Crystal  Symmetry  Case  Functional  Displacement d_max of the most displaced host atom [Å]
Mg3Y3RhAgCu  #143  neutral interstitial N atom, 27 atoms per supercell  r²SCAN  0.300
Y8P3Se4S  #166  neutral P interstitial, 32 atoms per supercell  r²SCAN  2.384